Relaxed structures from a DFT study of these cases:
- N on O's site with added H near the interface of amorphous SiO2 on amorphous InGaZnO4
- N on O's site near the interface of amorphous SiO2 on amorphous InGaZnO4

They can include metastable forms and reference structures, such as a clean host or a free molecule. Learned potentials proposed many of the starting structures, and made any amorphous part.

A periodic cell (Ga20In20NO149Si35Zn20, charge +2, net moment 1 μB), relaxed in r2SCAN:
245
Lattice="11 0 0 0 11 0 0 0 26.3236" pbc="T T T"
Si 9.303 10.125 0.108
O 4.713 10.294 0.106
O 7.611 9.986 0.183
O 6.713 1.918 0.436
O 9.733 0.576 0.548
O 1.526 7.484 0.496
Zn 8.845 2.197 0.631
O 4.637 3.769 0.581
Zn 0.442 5.787 0.568
Ga 6.261 0.179 0.715
O 2.169 2.53 0.743
O 2.052 10.424 0.837
In 5.38 5.814 0.897
O 9.536 6.059 0.979
O 6.582 7.512 1.164
O 9.986 9.047 1.155
Ga 0.868 8.741 1.823
In 8.581 7.587 1.861
Zn 3.008 3.902 1.982
In 1.893 1.036 2.197
O 9.046 3.349 2.177
O 1.081 4.778 2.202
O 6.004 10.834 2.492
O 4.324 5.431 2.692
Zn 4.622 9.402 2.651
O 2.757 8.443 2.768
Ga 10.699 3.675 2.871
O 10.986 7.532 3.098
O 5.966 2.88 3.211
O 0.707 10.221 3.184
O 0.389 2.023 3.254
Zn 7.833 2.583 3.408
O 3.457 10.955 3.371
O 3.088 2.571 3.483
O 8.136 8.571 3.639
Zn 3.709 7.008 3.735
Ga 5.58 4.567 3.805
Zn 7.41 10.325 3.769
O 7.04 5.68 3.946
Zn 0.838 5.966 3.889
In 4.985 1.242 4.025
O 8.512 0.912 4.128
Ga 2.265 9.732 4.06
O 5.124 8.289 4.294
In 10.58 0.589 4.514
O 10.447 4.564 4.542
In 9.947 8.273 4.757
Zn 6.847 7.46 4.882
O 2.438 6.223 4.958
Ga 2.496 2.258 5.212
O 6.223 10.931 5.269
In 8.497 4.985 5.352
O 1.494 0.748 5.537
O 4.793 4.603 5.479
O 7.356 3.225 5.594
O 2.534 9.152 5.727
O 10.009 10.041 5.777
O 4.161 1.81 5.935
O 8.627 7.005 5.858
Zn 5.048 9.377 5.978
O 0.198 7.203 6.106
In 7.814 1.169 6.235
N 9.977 2.037 6.303
Ga 3.192 5.068 6.291
O 1.925 3.648 6.361
Zn 10.947 3.735 6.534
Ga 1.91 7.623 6.537
Ga 5.726 3.609 6.769
O 6.25 8.026 6.957
O 9.5 4.895 7.329
In 1.973 10.637 7.298
O 6.164 1.914 7.548
O 3.037 6.481 7.452
Ga 9.965 6.799 7.458
O 4.236 10.188 7.554
Ga 4.548 1.005 7.686
O 6.647 4.973 7.733
Zn 9.897 10.123 7.717
O 4.096 3.994 7.942
O 7.877 10.765 7.864
Ga 7.468 8.921 7.998
O 1.609 8.758 8.22
Zn 5.641 6.63 8.3
O 9.212 8.324 8.251
O 2.798 1.329 8.354
O 8.652 2.283 8.394
O 0.257 0.185 8.513
Ga 2.496 3.142 8.485
Ga 8.035 4.044 8.599
O 0.644 3.398 8.786
O 0.342 6.365 8.758
Zn 10.403 1.819 9.126
Ga 7.03 1.261 9.232
In 2.309 7.051 9.41
O 4.418 7.619 9.477
O 5.159 0.68 9.623
Ga 10.814 4.868 9.602
O 6.841 8.933 9.737
In 4.791 9.607 9.733
O 6.757 3.137 9.906
Zn 5.019 4.104 9.852
O 8.982 4.916 9.943
Zn 0.929 9.626 9.968
O 3.276 3.096 10.293
O 6.2 5.873 10.506
O 3.374 5.659 10.609
O 2.894 10.104 10.717
O 7.733 0.595 10.83
In 3.149 1.123 10.831
O 10.331 10.244 10.867
In 8.388 9.5 11.005
O 1.406 8.027 11.135
O 9.869 2.362 11.202
Ga 7.922 5.811 11.21
O 0.538 4.986 11.299
Ga 4.748 6.714 11.309
Zn 2.386 4.294 11.525
In 7.809 2.526 11.729
O 8.91 7.286 11.678
Ga 10.634 0.769 11.882
O 1.305 1.535 11.889
O 4.776 8.453 12.058
In 0.222 6.872 12.398
O 5.753 2.536 12.46
Zn 10.547 3.802 12.482
O 7.753 4.52 12.531
In 2.723 8.928 12.729
O 3.613 1.07 12.965
O 7.598 9.412 12.951
O 4.588 5.655 13.066
O 2.23 6.83 13.411
O 9.932 10.985 13.434
Si 5.09 1.414 13.483
O 2.458 4.128 13.453
O 10.264 5.447 13.613
Zn 8.543 7.808 13.612
Ga 5.768 9.082 13.562
O 5.928 0.069 13.654
O 10.44 8.335 13.709
In 6.088 4.31 13.8
O 1.38 10.153 13.76
Zn 7.916 0.117 13.87
In 1.893 1.996 13.908
O 8.228 2.036 13.919
Si 3.14 5.571 13.906
O 10.836 2.619 13.986
Si 10.859 9.828 14.172
O 6.618 7.606 14.407
O 4.087 9.167 14.517
O 5.139 2.558 14.655
Si 9.477 2.493 14.886
Si 9.802 5.39 15.163
O 8.682 6.579 15.392
O 9.115 3.961 15.464
O 3.469 5.591 15.485
O 6.426 5.17 15.558
Si 7.03 6.63 15.653
O 10.373 9.956 15.725
O 2.274 1.925 15.856
O 9.761 1.493 16.114
O 0.073 5.61 16.109
Si 4.06 9.619 16.098
O 5.371 10.558 16.257
O 7.89 10.765 16.386
O 2.742 10.426 16.544
Si 9.507 10.978 16.628
O 4.415 3.654 17.006
Si 3.612 5.046 17.011
Si 2.48 0.945 17.103
O 6.689 7.296 17.072
O 4.274 8.377 17.087
Si 6.511 0.136 17.227
O 6.288 1.733 17.378
O 2.111 4.876 17.611
Si 0.602 5.467 17.625
Si 5.29 7.417 17.899
O 3.764 1.37 18.019
Si 4.948 2.474 17.959
O 4.484 6.023 17.973
O 1.194 0.969 18.078
O 0.603 6.965 18.24
O 9.875 10.775 18.17
O 10.595 4.53 18.484
O 6.497 10.458 18.691
Si 10.906 0.724 19.006
O 10.056 2.072 19.279
O 5.76 8.019 19.332
O 5.337 3.075 19.411
O 2.614 8.059 19.588
Si 1.152 7.364 19.696
Si 10.338 3.576 19.768
Si 5.877 9.557 19.887
O 4.345 9.927 20.277
O 0.339 0.037 20.388
O 3.122 4.037 20.406
O 0.164 8.406 20.44
O 1.298 6.017 20.567
O 0.66 3.494 20.682
Si 4.697 3.853 20.665
O 9.118 4.129 20.707
Si 3.334 8.801 20.844
O 5.286 5.353 20.869
Si 1.769 4.57 21.084
O 6.716 9.757 21.244
Si 0.615 9.727 21.282
O 4.06 7.651 21.744
O 2.18 9.562 21.681
O 4.936 3.014 22.025
Si 5.028 6.4 22.077
Si 8.817 3.978 22.291
O 6.489 6.965 22.439
O 7.518 3.064 22.542
O 1.933 4.699 22.679
O 10.81 9.849 22.657
O 6.059 0.84 22.837
Si 6.736 10.373 22.763
O 8.909 8.059 22.887
Si 6.09 2.436 22.99
O 10.148 3.415 23.015
O 8.55 5.421 23.061
O 8.314 10.624 23.081
Si 7.859 6.899 23.246
O 4.382 5.561 23.338
Si 9.438 9.518 23.397
O 6.061 9.394 23.84
Si 2.925 5.056 23.885
O 5.756 2.865 24.526
Si 10.561 3.426 24.585
O 2.345 6.345 24.703
O 0.729 2.343 24.847
O 2.965 3.701 24.797
O 7.57 6.946 24.857
O 9.725 9.537 24.985
O 2.801 9.095 25.083
O 2.974 0.922 25.163
O 10.897 4.918 25.181
O 9.123 3.161 25.335
Si 2.242 2.38 25.442
In 8.701 5.266 25.618
In 6.157 8.464 25.622
Si 2.729 7.572 25.685
Si 3.117 10.471 25.917
Si 5.936 3.222 26.09
O 4.283 7.285 26.167
O 6.866 4.564 26.306

A periodic cell (Ga20In20NO149Si35Zn20, charge +3), relaxed in r2SCAN:
245
Lattice="11 0 0 0 11 0 0 0 26.3236" pbc="T T T"
O 6.809 4.523 0.064
O 7.413 9.903 0.113
Si 9.081 10.027 0.165
O 6.599 1.871 0.487
O 4.547 3.749 0.537
Zn 0.325 5.69 0.548
O 1.393 7.48 0.539
Zn 8.755 2.142 0.65
O 2.134 2.551 0.657
Ga 6.149 0.13 0.764
O 9.459 0.431 0.777
In 5.258 5.784 0.832
O 2.063 10.481 0.805
O 9.398 6.004 0.906
O 9.674 8.883 1.209
O 6.321 7.578 1.323
Ga 0.447 8.563 1.764
Zn 2.992 3.903 1.906
In 8.335 7.31 1.972
In 1.991 1.076 2.116
O 1.02 4.664 2.127
O 8.994 3.282 2.211
O 6.013 10.633 2.538
O 3.337 8.262 2.641
Zn 5.242 8.789 2.595
O 4.416 5.311 2.701
Ga 10.698 3.49 2.822
O 0.28 1.764 3.017
O 10.904 7.25 3.05
O 0.754 9.843 3.119
O 5.936 2.682 3.28
O 3.295 0.085 3.427
O 2.997 2.692 3.44
Zn 7.828 2.495 3.474
O 8.091 8.43 3.696
Ga 2.514 9.487 3.689
Ga 5.669 4.423 3.793
Zn 0.896 5.747 3.834
Zn 3.921 6.836 3.821
O 7.153 5.553 3.903
Zn 7.474 10.229 3.857
In 5.005 1.004 4.085
In 10.555 0.324 4.274
O 8.525 0.852 4.257
O 10.573 4.319 4.535
O 5.29 8.068 4.555
In 9.957 8.089 4.696
O 2.479 6.162 4.91
Zn 6.95 7.261 5.129
Ga 2.615 2.42 5.176
In 8.652 4.818 5.307
O 6.281 10.819 5.334
O 4.85 4.528 5.466
O 2.466 9.194 5.517
O 1.337 1.046 5.557
O 7.454 3.145 5.565
O 9.987 9.881 5.637
O 4.001 1.472 5.941
O 8.725 6.811 5.886
O 0.245 7.208 6.116
Ga 2.003 7.562 6.194
Zn 5.263 9.262 6.152
In 7.809 1.131 6.31
N 0.048 1.468 6.255
O 2.016 3.708 6.364
Ga 3.297 5.096 6.402
Zn 0.072 3.514 6.638
Ga 5.797 3.696 6.861
In 2.268 10.702 7.074
O 6.449 7.982 7.184
O 9.673 4.741 7.295
O 0.139 0.675 7.427
O 3.05 6.667 7.381
O 6.133 1.978 7.516
Ga 10.045 6.671 7.461
Zn 10.533 9.675 7.503
O 4.293 10.135 7.599
O 6.817 4.978 7.73
Ga 4.634 0.963 7.805
O 4.111 4.115 7.885
O 7.746 10.797 7.938
O 8.777 2.232 8.147
O 9.377 8.287 8.205
Ga 7.661 8.959 8.182
O 1.395 9.142 8.201
O 2.868 1.335 8.455
Zn 5.824 6.576 8.508
Ga 2.637 3.183 8.567
Ga 8.178 3.98 8.575
O 0.423 6.334 8.753
O 0.757 3.377 8.861
Zn 10.457 1.734 9.016
Ga 7.184 1.173 9.23
In 2.301 7.178 9.343
O 4.455 7.636 9.51
O 5.31 0.648 9.645
Ga 10.872 4.852 9.653
O 7.033 3.035 9.863
O 9.011 5.067 9.863
O 7.012 8.918 9.923
In 4.961 9.582 9.921
O 10.898 0.178 10.091
Zn 1.213 9.834 10.082
O 3.483 3.2 10.335
Zn 5.354 3.797 10.435
O 6.148 5.762 10.549
O 3.135 5.861 10.744
O 7.96 0.572 10.822
O 3.073 10.203 10.851
In 3.255 1.234 10.953
O 1.391 8.2 11.123
Ga 7.932 5.816 11.238
O 9.85 2.626 11.258
Ga 4.679 6.679 11.338
In 8.405 9.607 11.344
O 0.521 5.058 11.357
Zn 2.356 4.29 11.542
Ga 10.817 1.097 11.7
O 8.825 7.365 11.746
In 7.843 2.448 11.838
O 1.442 1.93 11.909
O 4.848 8.453 12.071
O 5.719 2.515 12.16
In 0.35 6.915 12.421
Zn 10.487 3.934 12.583
O 7.727 4.516 12.556
O 10.011 10.713 12.665
In 2.79 9.021 12.777
O 3.607 1.226 13.065
O 4.604 5.646 13.08
O 7.664 9.457 13.298
O 5.881 0.122 13.45
Si 5.148 1.57 13.419
O 2.293 6.953 13.434
O 2.413 4.257 13.501
O 10.241 5.578 13.642
Ga 5.78 9.081 13.612
Zn 8.587 7.762 13.712
O 10.512 8.346 13.707
O 1.384 10.289 13.667
In 6.096 4.29 13.929
Si 3.166 5.657 13.933
Si 10.837 9.918 13.876
O 8.316 1.903 13.962
In 1.961 2.177 14.018
O 10.831 2.602 13.996
Zn 7.652 0.139 14.286
O 6.526 7.524 14.39
O 4.099 9.233 14.535
O 5.334 2.532 14.676
Si 9.489 2.547 14.914
Si 9.761 5.462 15.184
O 10.153 10.331 15.305
O 9.037 4.032 15.355
O 8.649 6.655 15.449
O 3.469 5.695 15.512
O 6.437 5.188 15.681
Si 6.973 6.667 15.696
O 2.071 2.083 15.996
O 0.026 5.609 16.137
Si 4.054 9.751 16.099
O 5.395 10.669 16.204
O 9.738 1.7 16.256
O 7.864 10.914 16.387
Si 9.503 0.134 16.548
O 2.735 10.581 16.477
Si 3.577 5.143 17.041
O 4.377 3.758 17.055
O 6.632 7.425 17.068
O 4.243 8.546 17.137
Si 2.45 1.053 17.155
Si 6.466 0.255 17.253
O 6.297 1.844 17.427
O 2.075 4.957 17.632
Si 0.549 5.493 17.659
Si 5.241 7.533 17.91
O 3.787 1.436 18.005
Si 4.938 2.574 17.975
O 4.424 6.152 17.984
O 9.981 10.747 18.015
O 1.259 0.973 18.245
O 0.508 7.001 18.255
O 10.547 4.527 18.493
O 6.435 10.521 18.679
Si 10.875 0.71 19.009
O 9.992 2.05 19.256
O 5.312 3.13 19.45
O 5.717 8.09 19.356
O 2.528 8.139 19.587
Si 1.098 7.38 19.704
Si 10.256 3.561 19.763
Si 5.82 9.63 19.892
O 4.289 9.995 20.295
O 3.023 3.926 20.423
O 0.129 10.982 20.411
O 1.311 5.994 20.493
O 0.096 8.351 20.52
O 0.555 3.49 20.708
Si 4.604 3.863 20.69
O 9.036 4.135 20.702
Si 3.251 8.882 20.844
O 5.091 5.399 20.869
Si 1.694 4.548 21.07
O 6.7 9.835 21.217
Si 0.504 9.709 21.322
O 2.088 9.641 21.675
O 3.967 7.731 21.751
O 4.867 3.056 22.066
Si 4.9 6.455 22.073
Si 8.73 3.982 22.284
O 6.399 6.95 22.4
O 7.446 3.053 22.523
O 1.831 4.756 22.661
O 10.721 9.802 22.716
Si 6.663 10.385 22.756
O 5.981 0.848 22.856
Si 6.024 2.441 22.997
O 10.052 3.412 23.013
O 8.799 8.034 23.01
O 8.427 5.404 23.129
O 8.227 10.609 23.158
Si 7.708 6.895 23.294
O 4.261 5.65 23.362
Si 9.35 9.503 23.47
O 5.941 9.35 23.741
Si 2.815 5.088 23.877
O 5.742 2.876 24.542
Si 10.477 3.366 24.573
O 2.897 3.699 24.727
O 0.665 2.303 24.802
O 2.196 6.32 24.767
O 7.337 6.906 24.9
O 2.931 0.92 25.07
O 2.7 9.08 25.08
O 9.659 9.549 25.061
O 10.79 4.864 25.17
O 9.054 3.067 25.344
Si 2.193 2.367 25.363
In 8.591 5.195 25.535
In 5.944 8.494 25.558
Si 2.601 7.577 25.707
Si 3.065 10.485 25.864
Si 5.875 3.183 26.112
O 4.174 7.26 26.129
O 4.677 10.298 26.301

A periodic cell (Ga20In20NO149Si35Zn20, charge +3), relaxed in r2SCAN:
245
Lattice="11 0 0 0 11 0 0 0 26.3236" pbc="T T T"
O 6.897 4.46 0.031
O 7.528 9.849 0.105
Si 9.172 9.929 0.295
O 6.624 1.844 0.467
O 4.602 3.818 0.526
Zn 0.429 5.683 0.46
O 1.458 7.462 0.475
Ga 6.211 0.08 0.566
O 2.357 2.465 0.554
Zn 8.707 2.077 0.711
O 2.565 10.456 0.769
In 5.331 5.784 0.869
O 9.515 5.735 1.035
O 6.585 7.385 1.078
O 9.317 0.281 1.22
O 9.841 8.74 1.178
Zn 2.981 3.887 1.901
In 8.477 7.221 1.931
In 1.995 1.055 2.026
Ga 0.807 8.456 1.957
Zn 3.947 9.598 2.031
O 1.06 4.662 2.063
O 5.634 10.614 2.239
O 8.865 2.964 2.413
O 0.216 1.859 2.553
Ga 10.593 3.585 2.724
O 4.263 5.522 2.688
O 2.603 8.438 2.878
O 0.699 10.114 2.901
O 5.75 3.004 3.078
O 10.901 7.337 3.149
In 10.023 0.324 3.315
O 2.92 2.556 3.408
O 3.346 10.975 3.351
Zn 7.52 2.527 3.611
O 7.99 8.399 3.564
Zn 3.765 7.141 3.715
Zn 6.702 9.792 3.652
In 4.901 1.28 3.818
Ga 5.483 4.642 3.819
Zn 0.872 5.762 3.77
O 7.02 5.653 3.953
Ga 2.08 9.965 4.221
O 10.375 4.574 4.287
O 6.975 0.667 4.398
O 5.22 8.38 4.43
In 9.801 8.229 4.674
O 2.408 6.163 4.889
O 10.459 1.865 4.966
Zn 6.796 7.307 5.064
O 9.678 10.23 5.086
Ga 2.394 2.1 5.156
O 1.524 0.461 5.342
In 8.588 4.938 5.31
O 7.313 3.273 5.539
O 4.705 4.585 5.497
O 4.114 1.602 5.755
O 2.559 9.054 5.762
O 8.623 6.947 5.872
N 9.917 2.051 6.044
O 1.781 3.532 6.176
Ga 1.876 7.426 6.231
O 0.097 7.572 6.22
Zn 4.644 8.921 6.19
In 7.795 1.32 6.343
Ga 3.065 4.906 6.348
Ga 5.651 3.668 6.813
Zn 10.926 3.489 7.014
O 6.151 7.798 7.025
Zn 9.641 10.084 7.121
O 9.496 4.883 7.327
In 1.613 10.643 7.308
O 2.819 6.421 7.421
O 7.699 10.562 7.364
O 5.984 1.924 7.495
Ga 9.932 6.832 7.507
Ga 4.401 0.919 7.55
O 4.407 10.103 7.608
O 10.72 0.466 7.836
O 6.61 4.957 7.757
O 3.948 3.945 7.908
Ga 7.334 8.871 7.95
O 2.663 1.274 8.137
O 9.133 8.404 8.15
O 8.428 2.284 8.314
Zn 5.706 6.596 8.542
Ga 8.009 4.073 8.623
O 1.617 9.037 8.556
Ga 2.474 3.013 8.659
O 0.702 3.504 8.821
O 0.251 6.435 8.835
Ga 6.705 1.503 9.282
Zn 9.696 1.165 9.4
In 2.251 7.118 9.389
O 4.329 7.644 9.526
O 5.009 0.739 9.617
Ga 10.813 4.895 9.688
O 6.802 9.018 9.702
In 4.726 9.637 9.77
O 6.645 3.277 9.947
Zn 4.897 4.188 9.953
O 8.966 4.909 9.974
Zn 1.087 9.717 10.292
O 7.898 0.668 10.448
O 3.274 3.029 10.363
O 6.22 6.017 10.493
O 3.411 5.606 10.611
O 10.427 10.632 10.697
In 8.444 9.559 10.891
O 2.995 10.213 10.986
Ga 7.916 5.834 11.248
O 1.478 8.027 11.239
In 3.482 1.196 11.27
O 9.786 2.41 11.351
O 0.538 5.005 11.379
Ga 4.725 6.735 11.381
Zn 2.359 4.267 11.581
O 8.933 7.326 11.625
In 7.701 2.5 11.798
Ga 10.775 0.969 12.061
O 1.45 1.696 12.068
O 4.835 8.463 12.12
O 5.672 2.03 12.164
O 7.633 4.522 12.54
In 0.308 6.873 12.509
Zn 10.457 3.867 12.563
O 7.648 9.53 12.802
In 2.816 8.947 12.874
O 4.645 5.687 13.11
O 3.658 1.051 13.39
O 9.983 10.977 13.424
O 2.512 4.179 13.515
O 2.284 6.857 13.496
Zn 8.569 7.91 13.525
Si 5.226 1.444 13.635
Ga 5.833 9.159 13.596
O 10.196 5.511 13.662
O 10.446 8.357 13.733
O 1.407 10.137 13.804
O 6.023 0.048 13.884
Zn 7.99 0.113 13.965
O 8.262 2.049 13.951
O 10.845 2.654 14.037
In 6.133 4.353 14.01
Si 3.211 5.605 13.973
In 1.967 2.14 14.131
Si 10.894 9.841 14.214
O 6.8 7.759 14.427
O 4.154 9.147 14.598
O 5.393 2.613 14.702
Si 9.484 2.535 14.941
Si 9.806 5.445 15.246
O 9.098 4.009 15.498
O 3.549 5.618 15.54
O 8.762 6.662 15.557
O 6.448 5.382 15.669
Si 7.123 6.804 15.733
O 10.399 9.996 15.756
O 2.083 2.061 16.105
O 0.135 5.601 16.128
O 9.782 1.535 16.165
Si 4.077 9.672 16.158
O 5.399 10.568 16.357
O 7.935 10.789 16.406
O 2.768 10.538 16.509
Si 9.545 0.015 16.677
O 4.46 3.702 17.089
Si 3.686 5.1 17.08
O 6.695 7.546 17.087
Si 2.494 0.993 17.221
O 4.209 8.445 17.185
Si 6.563 0.171 17.264
O 6.359 1.767 17.413
O 2.176 4.974 17.67
Si 0.658 5.532 17.657
Si 5.303 7.519 17.936
Si 5.017 2.5 17.992
O 4.578 6.085 18.011
O 3.833 1.396 18.06
O 0.638 7.052 18.238
O 9.916 10.802 18.215
O 1.31 0.857 18.311
O 10.649 4.594 18.522
O 6.58 10.502 18.729
Si 10.931 0.714 19.113
O 10.127 2.106 19.293
O 5.782 8.072 19.387
O 5.424 3.066 19.461
O 2.67 8.166 19.61
Si 1.223 7.435 19.691
Si 10.374 3.614 19.782
Si 5.961 9.608 19.919
O 3.145 3.966 20.363
O 4.448 9.999 20.376
O 0.222 0.04 20.544
O 1.422 6.045 20.475
O 0.234 8.411 20.525
O 0.661 3.563 20.746
Si 4.714 3.826 20.681
O 9.123 4.131 20.708
O 5.258 5.34 20.906
Si 3.403 8.873 20.879
Si 1.834 4.605 21.032
O 6.881 9.793 21.223
Si 0.653 9.734 21.382
O 2.242 9.634 21.715
O 4.124 7.696 21.765
O 4.908 2.987 22.057
Si 5.095 6.44 22.073
Si 8.809 3.964 22.28
O 6.606 6.941 22.358
O 7.472 3.115 22.552
O 2.032 4.821 22.614
O 10.923 9.791 22.814
Si 6.847 10.357 22.75
O 6.122 0.807 22.865
Si 6.082 2.406 22.994
O 10.069 3.292 23.039
O 8.636 5.415 23.077
O 8.995 8.079 23.148
O 8.407 10.648 23.139
Si 7.915 6.892 23.267
O 4.472 5.659 23.401
Si 9.528 9.577 23.552
O 6.201 9.271 23.73
Si 3.007 5.077 23.844
O 5.754 2.809 24.543
Si 10.55 3.302 24.579
O 3.038 3.655 24.636
O 0.775 2.284 24.777
O 2.361 6.26 24.776
O 2.983 0.873 24.867
O 7.517 6.814 24.856
O 2.727 9.041 24.953
O 10.836 4.833 25.11
O 9.822 9.822 25.148
Si 2.324 2.337 25.262
O 9.201 2.957 25.455
In 6.139 8.365 25.531
In 8.678 5.138 25.56
Si 3.248 10.454 25.609
Si 2.682 7.566 25.671
O 4.861 10.257 25.928
Si 5.911 3.183 26.097
O 4.21 7.368 26.257

A periodic cell (Ga20In20NO149Si35Zn20, charge +3), relaxed in r2SCAN:
245
Lattice="11 0 0 0 11 0 0 0 26.3236" pbc="T T T"
O 6.859 4.554 0.001
Si 9.256 10.078 0.148
O 4.658 10.271 0.118
O 7.565 9.968 0.199
O 6.714 1.908 0.427
Zn 8.873 2.153 0.502
O 1.46 7.457 0.461
O 9.709 0.515 0.627
O 4.627 3.732 0.569
Zn 0.402 5.749 0.564
Ga 6.216 0.174 0.672
O 2.12 2.543 0.71
In 5.331 5.798 0.849
O 1.987 10.415 0.799
O 9.496 6.027 0.973
O 6.522 7.502 1.157
O 9.913 8.989 1.198
Ga 0.779 8.658 1.809
In 8.507 7.513 1.889
Zn 2.982 3.88 1.959
In 1.844 1.017 2.132
O 9.075 3.316 2.066
O 1.046 4.763 2.228
O 5.953 10.87 2.458
Zn 4.587 9.388 2.551
O 4.294 5.399 2.659
O 2.698 8.377 2.692
Ga 10.677 3.643 2.86
O 10.914 7.478 3.124
Zn 7.811 2.518 3.175
O 0.649 10.148 3.187
O 0.371 1.989 3.258
O 5.977 2.868 3.264
O 3.384 10.911 3.304
O 3.052 2.519 3.438
O 8.094 8.579 3.644
Zn 3.684 6.978 3.682
Zn 7.358 10.328 3.693
Ga 5.573 4.578 3.776
O 7.021 5.717 3.896
Zn 0.791 5.931 3.923
In 4.869 1.246 3.964
Ga 2.246 9.641 3.977
O 8.483 0.954 4.115
O 5.061 8.301 4.227
In 10.533 0.51 4.436
O 10.363 4.479 4.563
In 9.906 8.297 4.769
O 2.404 6.271 4.95
Zn 6.797 7.497 4.868
Ga 2.359 2.24 5.16
O 6.13 10.916 5.182
In 8.441 4.995 5.312
O 4.776 4.597 5.426
O 1.252 0.844 5.657
O 7.333 3.283 5.746
O 2.507 9.198 5.687
O 9.828 10.098 5.788
O 3.991 1.671 5.882
O 8.614 6.988 5.861
Zn 4.937 9.406 5.917
In 7.61 1.117 6.118
O 1.764 3.721 6.107
O 0.187 7.238 6.103
Ga 3.13 5.019 6.228
Zn 10.886 3.711 6.542
Ga 1.93 7.636 6.511
Ga 5.695 3.679 6.808
O 6.196 8.106 6.868
N 9.529 2.155 6.98
In 1.955 10.646 7.294
O 9.378 4.892 7.407
O 3.156 6.516 7.388
Ga 9.941 6.835 7.446
O 6.095 1.922 7.529
Ga 4.473 1.016 7.638
O 4.182 10.192 7.556
O 3.967 4.001 7.727
O 6.482 5.144 7.728
Zn 9.833 10.166 7.753
O 7.774 10.827 7.885
Zn 5.222 6.677 7.956
Ga 7.399 8.913 8.008
O 9.362 2.094 8.201
O 9.155 8.356 8.211
O 1.632 8.729 8.175
O 2.772 1.38 8.422
O 0.28 0.089 8.555
Ga 2.618 3.222 8.641
Ga 7.902 4.454 8.656
O 0.327 6.361 8.704
O 0.763 3.481 8.805
Ga 6.937 1.094 9.238
In 2.272 7.103 9.41
O 4.439 7.563 9.483
O 5.118 0.659 9.612
Zn 0.084 1.753 9.582
Ga 10.806 4.903 9.622
O 7.117 3.029 9.675
O 6.825 8.95 9.753
In 4.787 9.553 9.775
O 8.974 5.049 10.02
Zn 0.88 9.664 10.018
O 3.454 3.154 10.37
Zn 5.354 3.766 10.494
O 6.162 5.602 10.717
O 3.194 5.8 10.727
O 2.954 10.046 10.749
O 7.721 0.545 10.807
In 3.184 1.09 10.771
O 10.249 10.194 10.932
O 1.335 8.059 11.131
In 8.329 9.474 11.112
O 1.166 1.348 11.188
O 9.869 2.339 11.327
O 0.524 4.969 11.314
Ga 4.734 6.655 11.288
Ga 7.897 5.762 11.419
Zn 2.39 4.315 11.553
In 7.842 2.404 11.8
O 8.78 7.308 11.785
Ga 10.634 0.688 11.996
O 4.812 8.403 12.047
O 5.708 2.526 12.116
In 0.26 6.878 12.449
Zn 10.547 3.79 12.526
O 7.751 4.394 12.644
In 2.744 8.936 12.708
O 3.431 1.303 12.9
O 4.585 5.64 13.099
O 7.57 9.478 13.097
Si 5.007 1.58 13.315
O 5.808 0.194 13.462
O 2.388 4.252 13.501
O 2.249 6.912 13.46
O 9.913 10.947 13.522
O 10.282 5.435 13.611
Ga 5.761 9.072 13.558
Zn 8.536 7.848 13.715
O 1.366 10.136 13.694
O 10.438 8.302 13.761
O 0.015 2.498 13.932
In 6.039 4.24 13.916
O 8.323 1.999 13.977
Si 3.164 5.66 13.953
Zn 7.762 0.152 14.086
Si 10.88 9.798 14.209
In 2.174 2.312 14.286
O 6.611 7.547 14.405
O 4.118 9.206 14.505
O 4.931 2.602 14.552
Si 9.643 2.422 14.878
Si 9.849 5.382 15.176
O 8.69 6.526 15.417
O 9.301 3.895 15.457
O 3.486 5.63 15.526
O 6.452 5.137 15.643
Si 7.035 6.604 15.676
O 10.449 9.9 15.783
O 9.933 1.455 16.124
O 0.124 5.686 16.095
Si 4.128 9.701 16.076
O 2.035 2.074 16.221
O 5.487 10.583 16.188
O 7.963 10.839 16.355
O 2.836 10.573 16.469
Si 9.597 10.963 16.649
O 4.395 3.699 17.075
Si 3.625 5.104 17.067
O 6.703 7.343 17.061
O 4.306 8.478 17.098
Si 6.567 0.194 17.213
Si 2.506 0.963 17.278
O 6.33 1.787 17.355
Si 0.609 5.543 17.63
O 2.12 4.963 17.652
Si 5.314 7.492 17.898
Si 5.003 2.521 17.981
O 4.498 6.107 17.991
O 3.852 1.381 18.092
O 9.896 10.767 18.203
O 1.323 0.749 18.348
O 0.591 7.036 18.257
O 10.585 4.589 18.447
O 6.538 10.508 18.671
Si 10.902 0.692 19.101
O 10.114 2.098 19.21
O 5.796 8.079 19.33
O 5.429 3.118 19.425
O 2.624 8.153 19.571
Si 10.35 3.607 19.715
Si 1.185 7.415 19.703
Si 5.917 9.615 19.88
O 4.387 9.992 20.275
O 3.149 3.999 20.367
O 1.398 6.048 20.529
O 0.196 8.414 20.503
O 0.137 0.052 20.552
O 0.67 3.539 20.628
Si 4.725 3.877 20.658
O 9.118 4.135 20.655
Si 3.349 8.885 20.831
O 5.253 5.399 20.861
Si 1.808 4.58 21.033
O 6.763 9.796 21.235
Si 0.607 9.739 21.358
O 4.051 7.716 21.735
O 2.201 9.671 21.657
O 4.958 3.049 22.026
Si 5.004 6.452 22.062
Si 8.825 3.995 22.239
O 6.471 7.003 22.425
O 7.543 3.065 22.511
O 1.955 4.686 22.635
O 6.093 0.856 22.832
O 10.877 9.765 22.783
Si 6.778 10.394 22.76
O 8.899 8.056 22.901
Si 6.116 2.451 22.971
O 10.172 3.455 22.956
O 8.532 5.426 23.023
O 8.358 10.626 23.094
Si 7.84 6.899 23.226
O 4.37 5.61 23.333
Si 9.45 9.494 23.438
O 6.084 9.428 23.843
Si 2.918 5.063 23.853
O 5.782 2.876 24.511
Si 10.556 3.433 24.526
O 2.303 6.335 24.673
O 0.717 2.345 24.803
O 2.96 3.708 24.774
O 7.534 6.92 24.84
O 9.684 9.493 25.035
O 2.756 9.085 25.061
O 2.958 0.923 25.153
O 9.101 3.145 25.245
O 10.87 4.909 25.172
Si 2.227 2.388 25.406
In 8.679 5.251 25.586
In 6.135 8.443 25.593
Si 2.677 7.56 25.657
Si 3.067 10.462 25.893
Si 5.937 3.213 26.076
O 4.232 7.279 26.149
